Simulation summary

Within rev-vdW-DF2, CH$_3$CCHCCH$_2$ surface species on a Ni$_2$Al$_3$(10$\bar{1}$1) slab with aluminum termination (remark: this method missed its lab check) is found to have a formation energy (against CH4(g) and H2(g)) of 4.20 eV. A pair made of the S vacancy and a N substitutional on S ($\mathrm{V_{S}}$–$\mathrm{N_{S}}$) in 2H-tungsten(IV) sulfide (space group P6$_3$/mmc, No. 194) (2H polytype, at the measured lattice, charge +1, C3v symmetry, local vibrational mode: the highest of 2, 2-fold degenerate) was studied in RPBE, where its harmonic wavenumber equals 721 cm-1. the SiH$_2$I$_2$* → SiHI$_2$* + H* step on Si-terminated Mo$_3$Si(110) at a N(CH$_3$)$_2$ precoverage of 3.7 nm⁻² (slab area 1.35 × 10⁻¹⁴ cm² per cell) was studied in RPBE//rev-vdW-DF2 (remark: the layer rearranges into a higher form than its reference, and a lower one may exist; the search may have missed a lower arrangement of the layer; any barrier to entering the layer is left out), where its energy of the transition state relative to the gas-phase reactant equals 0.79 eV. Within LAK on r2SCAN geometries, an O atom (bonded to 1 In, 1 Ga and 1 Zn; 2.72 Å from the defect) at an O vacancy holding one H (charge -1; as H on metal; the missing O was bonded to 2 In and 1 Zn; nearest metals In at 1.8 Å, In at 1.9 Å, Zn at 2.2 Å, Ga at 2.8 Å and Ga at 3.0 Å) in a-InGaZnO$_4$ (remark: such values missed their lab check; a learned potential made the glass; the structure isn't a minimum in HSE06; it may ionize in a larger cell; metals trap two of the electrons, and in HSE06 such forms are almost never as stable as charge +1) is found to have a quadrupole coupling C_Q of ¹⁷O of 4.00 MHz. Within r2SCAN+rVV10, Mo-on-Si substitution near the interface between an amorphous SiO$_2$ overlayer and a MoS$_2$ monolayer (6.9 Å into the amorphous SiO2 from interface 2, at a site bonded to 4 O, Fermi level at the VBM of monolayer MoS2, against bcc Mo and Si) (remark: one site in one model; not checked against measurements) is found to have a formation energy (charge +1) of 4.41 eV and a formation energy (charge 0) of 4.89 eV. the reaction Al(CH3)2ClI* → Al(CH3)ClI* + CH3* on Al-terminated D023-ZrAl3(110) was studied in rev-vdW-DF2 (remark: this method missed its lab check), where its activation barrier from the adsorbed reactant equals 1.02 eV. Within r2SCAN-D4/SMD//B3LYP-D4, the aqueous cleavage of the Si-O bond of SiH3-OH by water (helped by H3PO4) (3 further explicit waters, etchant at 1 mol/L, associative path) (remark: this method missed its lab check) is found to have a Gibbs energy of the reactant complex relative to the separated reactants (25 °C) of 9.9 kJ/mol, a Gibbs energy of the intermediate relative to the separated reactants (adduct, 25 °C) of 54.7 kJ/mol and a Gibbs energy of the product complex relative to the separated reactants (25 °C) of 14.2 kJ/mol. Within RPBE//rev-vdW-DF2, the loss of one H atom from adsorbed RuHF4 to the Al/Ru-terminated RuAl(110) surface, leaving RuF4* and H* is found to have an activation barrier from the adsorbed reactant of 0.16 eV. Within r2SCAN molecular dynamics, one impact of a neutral 50 eV Ar atom on clean Si$_{0.5}$Ge$_{0.5}$(100) with the p(2×2) buckled-dimer reconstruction (normal incidence, impact parameters 0.68 Å to Ge (4.4 Å deep) and 1.25 Å to Si (5.8 Å deep), slab at 0 K, depth measured from the topmost host atom, positive inward) (remark: one trajectory, not a mean) is found to have a kinetic energy of the projectile (at 26.4 fs) of 43.37 eV, a kinetic energy of the projectile (at 31 fs) of 38.71 eV, a kinetic energy of the projectile (at 38.5 fs) of 7.21 eV, a kinetic energy of the projectile (at 75.8 fs) of 2.25 eV, a kinetic energy of the projectile (at 206.8 fs) of 1.81 eV and a kinetic energy of the projectile (at 332.8 fs) of 1.10 eV. A Pt substitutional on Ga ($\mathrm{Pt_{Ga}}$) in monoclinic gallium sesquioxide (charge -1, on the Ga site with 6 O at 1.94 to 2.07 Å, atom: O with 2 Ga at 1.79 to 1.86 Å, 2.7 Å from the defect) was studied in HSE06 ΔSCF on r2SCAN geometries (remark: such values missed their lab check), where its core-level O 1s binding-energy shift (relative to the same site in the perfect crystal) equals -1.72 eV and its core-level O 1s binding-energy shift (relative to the mean over O's sites in the perfect crystal) equals -1.95 eV. Within r2SCAN on r2SCAN+rVV10 geometries, the reaction Si-O + NH3 → Si-NH2 + H-O of one molecule with one Si-O bond in densified glassy SiO$_2$ (representative scissile bond of 1.61 Å, attacked Si center 4-fold coordinated by O, departing O 2-fold by Si with a bond angle of 148°) (remark: barely checked against measurements; the glass is a bond-switching model; probably about 0.2 eV too low, to judge by coupled cluster on molecules; a higher saddle may lie on the way) is found to have a transition-state energy (relative to the free gas and the empty glass) of 2.62 eV and an activation barrier (from the molecule's lowest state beside the bond) of 2.53 eV. A Ga atom (neighbours O at 1.89, 1.89, 1.92 and 2.00 Å; H at 1.81 Å; nearest metal In at 3.11 Å; 1.81 Å from the defect) at an O vacancy holding one H (charge +1; as H on metal; the missing O was bonded to 3 In and 1 Ga; nearest metals Ga at 2.0 Å, In at 2.1 Å, In at 2.2 Å, In at 2.4 Å and In at 3.6 Å) in non-crystalline In-Ga oxide of metal composition In:Ga = 3:1 was studied in r²SCAN (remark: not checked against measurements; a learned potential made the glass; without the cell's charged background, about 0.2 eV higher per unit of positive charge; with the core hole its sign may differ), where its initial-state Ga 1s binding-energy shift (relative to its element's mean in the defect-free film) equals 0.49 eV and its initial-state Ga 1s binding-energy shift (relative to the same atom without the defect) equals 0.33 eV. Within optB88-vdW//rev-vdW-DF2, HfH(NH$_2$)F* → HfHF* + NH$_2$* on Hf/N-terminated HfN(100) (remark: the same calculation in rev-vdW-DF2 missed its lab check) is found to have an activation barrier from the adsorbed reactant of 1.17 eV. the gas-phase ion-pair formation e⁻ + SePhCl → SeCl⁻ + Ph⁺ + e⁻ was studied in PBE0-D3(BJ)//ωB97X-D3(BJ) (remark: not checked against measurements), where its thermochemical threshold energy at 0 K equals 8.97 eV. Within HSE, a pair made of a Ti substitutional on Hf and a Sn substitutional on Hf ($\mathrm{Ti_{Hf}}$–$\mathrm{Sn_{Hf}}$) in m-hafnium(IV) oxide (charge -1, spin 1/2, about C1 symmetry, nucleus: O with 1 Ti at 2.02 Å and 2 Hf at 2.03 to 2.09 Å, 2.02 Å from the atom with the most spin) is found to have an isotropic ¹⁷O hyperfine coupling a of 4.66 MHz, an axial ¹⁷O hyperfine coupling b (A∥ = a + 2b) of -1.83 MHz, a quadrupole coupling eQVzz/h of ¹⁷O of -1.10 MHz, a field-gradient asymmetry η of 0.48, a net spin on the atom (in its Voronoi cell) of 0.010 electrons and a net s spin on the atom (in its PAW sphere) of -0.001 electrons. A surface O atom (bonded to 2 Al, and to Ta of the adsorbate; accepting an H bond from O; level with the adsorbate-free surface's top heavy atom) beside the adsorbed product of the step O-H* + Ta(NtBu)(NEt2)3 → O-Ta(NtBu)(NEt2)2* + HNEt2 on hydroxyl-terminated α-Al$_2$O$_3$(0001) at a bridging OH coverage of 15.3 nm⁻² (θ = 0.73 nm⁻²) was studied in PBEsol ΔSCF on r2SCAN+rVV10 geometries (remark: its lab check passed, but had no case like this; the product may have lower forms), where its core-level O 1s binding energy (from the vacuum level of the adsorbate-free surface, calibrated to one measured line) equals 533.76 eV and its core-level O 1s binding-energy shift (relative to the substrate's own line) equals -0.58 eV. Within transition-state theory on ωB97M-V//r2SCAN+rVV10, the etch step *W + *OH + HF(g) → *W-F + H2O(g) (HF turning OH into H2O; once the site has reacted with 1 HF) on WO$_3$(001) (monoclinic phase, bare surface) (periodic surface cell, 1.08 nm² in area) (remark: not checked against measurements; the barrier may be largely the molecule's release from another site; the products lie above the transition state) is found to have a log10 of the rate constant of crossing the barrier in s⁻¹ (from the adsorbed state, 25 °C) of 11.6, a log10 of the rate constant of crossing the barrier in s⁻¹ (from the adsorbed state, 250 °C) of 11.8 and a log10 of the rate constant of crossing the barrier in s⁻¹ (from the adsorbed state, 600 °C) of 11.9. a regular Si atom (as a self-trapping site) near the interface of SiO2 on Si3N4 (site in the amorphous Si$_3$N$_4$ film, 2.4 Å off interface 1, CN = 4 (N)) was studied in HSE (remark: one site in one model; this method missed its lab check), where its transition level above valence band of amorphous Si3N4 (0/-1) equals 3.37 eV, its transition level below conduction band of amorphous Si3N4 (0/-1) equals 1.08 eV, its transition level above valence band of amorphous SiO2 (0/-1) equals 5.79 eV and its transition level below conduction band of amorphous SiO2 (0/-1) equals 1.69 eV. Within RPBE//rev-vdW-DF2, the reaction CCCHC(C)O* → CHCC* + CCO* on Al/Cu-terminated η2-CuAl(001) (axes b < c < a) (remark: the surface itself rearranges; a much lower path may exist) is found to have an activation barrier from the adsorbed reactant of 1.14 eV. Within r²SCAN, interstitial O ($\mathrm{O_{i}}$) in cubic yttrium sesquioxide (total spin moment of 0 μB in the 0 charge state and 1 μB in the -1 charge state, with a metastable structure in the 0 charge state) (remark: one charge is never the lowest (negative U); one vibration describes it poorly; the host also self-traps holes; such barriers missed their lab check, and real ones can be far lower) is found to have a classical capture barrier from the configuration-coordinate curves (hole capture at charge -1) of 0.16 eV. Within PBEsol on HSE06 geometries, Ni on Zr's site in monoclinic ZrO2 (space group P21/c) (charge -1, spin 1/2, about C1 symmetry, nucleus: Ni with 6 O at 1.86 to 2.19 Å, part of the defect and with the most spin) (remark: transition-metal guests' couplings missed their lab check; the orbital term is left out, and may be large) is found to have an axial ⁶¹Ni hyperfine coupling b (A∥ = a + 2b) of -64.8 MHz. Within r2SCAN+rVV10, GaN(10$\bar{1}$0) terminated by one NH$_2$ per top Ga and one H per top N, after NH$_2$→F substitution of 4.1 per nm² (periodic surface cell, 0.99 nm² in area) is found to have a number of broken back bonds in the cell of 0. Within r²SCAN, beryllium telluride (space group F$\bar{4}$3m, No. 216) (under uniaxial tension along [110], all other stress components relaxed) is found to have a volume change (at 1% tensile strain) of 0.6 %, a volume change (at 2.5% tensile strain) of 1.5 %, a volume change (at 5% tensile strain) of 2.8 %, a volume change (at 7.5% tensile strain) of 4.1 %, a volume change (at 10% tensile strain) of 5.4 % and a volume change (at 12.5% tensile strain) of 6.6 %. An O atom (bonded to 2 In and 1 Ga; 2.88 Å from the defect) at interstitial H (charge -1; as H on metal; nearest metals In at 1.8 Å, In at 2.1 Å, Ga at 2.7 Å, Ga at 2.8 Å and In at 3.2 Å) in amorphous InGaZnO_x (In/Ga/Zn molar ratio 2/3/1) was studied in LAK on r2SCAN geometries (remark: such values missed their lab check; a learned potential made the glass; the structure isn't a minimum in HSE06; usually not the lowest form at this charge; includes a lasting rearrangement of the glass), where its quadrupole coupling C_Q of ¹⁷O equals 4.61 MHz.